| Formula | Space group | System | Method | Remark | Isotropic ²⁹Si hyperfine coupling a [MHz] | Axial ²⁹Si hyperfine coupling b (A∥ = a + 2b) [MHz] |
|---|---|---|---|---|---|---|
| diamond cubic Si | Fd-3m | interstitial Re, charge 0, spin 1/2, about D2 symmetry, nucleus: Si with 4 Si at 2.36 Å, 6.08 Å from the atom with the most spin, mean of 8 alike | PBEsol on HSE06 geometries | not a gapped ground state in this method; sensitive to the k-mesh; the isotropic part lacks core polarization | -7.97 | -0.39 |
| 4H-SiC | - | H-B pair (Hᵢ–B_Si), 4H polytype, charge -1, spin 1/2, on the hexagonal site of Si, about C3v symmetry, nucleus: Si with 4 C at 1.87 to 1.91 Å, 2.55 Å from the atom with the most spin, mean of 3 alike | r2SCAN on HSE06 geometries | the isotropic part lacks core polarization | -26.4 | -1.88 |